CaMg<sub>2</sub>N<sub>2</sub>O<sub>8</sub> (P-3) / MACE-MPA-0 (machine-learned potential) / ΔH<sub>f</sub>: -1.42 eV per atom
Ti<sub>2</sub>VSi<sub>3</sub> (Amm2) / LDA / ΔH<sub>f</sub>: -0.54 eV per atom
NaHHfF6 (P1) / HSE06 / ΔH<sub>f</sub>: -3.19 eV per atom
AuCu<sub>4</sub> (I4/m) / r2SCAN+SOC (remark: doubtful: it includes the strain energy of another functional's geometry) / ΔH<sub>f</sub>: -0.03 eV per atom
RbCaAuS<sub>2</sub> (Cmme) / r2SCAN+SOC / ΔH<sub>f</sub>: -1.41 eV per atom
Mg<sub>2</sub>SSe (I-42d) / r2SCAN / ΔH<sub>f</sub>: -1.56 eV per atom
alpha-NaFeO2-type SrHfN<sub>2</sub> / r2SCAN / ΔH<sub>f</sub>: -1.67 eV per atom
Y<sub>4</sub>SiGeS<sub>2</sub> (I-4m2) / LDA / ΔH<sub>f</sub>: -1.61 eV per atom
SnW2Se6 (C2/m) / r2SCAN+rVV10 / ΔH<sub>f</sub>: -0.45 eV per atom
Cd<sub>4</sub>ZnSeTe<sub>4</sub> (R3m) / WC / ΔH<sub>f</sub>: -0.29 eV per atom
In<sub>2</sub>Al<sub>2</sub>NSb<sub>3</sub> (P3m1) / PET-OMAD-S (machine-learned potential) / ΔH<sub>f</sub>: 0.13 eV per atom
Pt<sub>8</sub>SnGe (C2/m) / PBEsol / ΔH<sub>f</sub>: -0.17 eV per atom
ScNbRu<sub>4</sub> (F-43m) / PET-OMat-S (machine-learned potential) / ΔH<sub>f</sub>: -0.16 eV per atom
LaNi (R-3m) / MS-PBEl / ΔH<sub>f</sub>: -0.26 eV per atom [lab value: LaNi (CrB type, Cmcm): formation enthalpy -49.6 kJ/mol]
LaScNi<sub>2</sub>Al<sub>4</sub> (Amm2) / PBEsol / ΔH<sub>f</sub>: -0.57 eV per atom
WNbRuNi (Pmmm) / LDA (remark: doubtful: it includes the strain energy of another functional's geometry) / ΔH<sub>f</sub>: -0.07 eV per atom
RbKMg<sub>2</sub>P<sub>2</sub> (P4mm) / r2SCAN / ΔH<sub>f</sub>: -0.79 eV per atom
Mg<sub>3</sub>RhCd<sub>2</sub> (P4/mmm) / r2SCAN / ΔH<sub>f</sub>: -0.29 eV per atom
YScCuIn (F-43m) / SevenNet-l3i5 (machine-learned potential) / ΔH<sub>f</sub>: -0.31 eV per atom
MgZr<sub>2</sub>C (R3m) / r2SCAN-L (remark: doubtful: it includes the strain energy of another functional's geometry) / ΔH<sub>f</sub>: -0.53 eV per atom
HfZr<sub>3</sub>In<sub>2</sub> (P-3m1) / HSE06 / ΔH<sub>f</sub>: -0.27 eV per atom
HfWCu (P4/nmm) / MS-PBEl / ΔH<sub>f</sub>: -0.12 eV per atom
MgZnSiS<sub>4</sub> (Imma) / r2SCAN / ΔH<sub>f</sub>: -0.93 eV per atom
CdHgSe<sub>2</sub> (P4/mmm) / RPA@r2SCAN / ΔH<sub>f</sub>: -0.36 eV per atom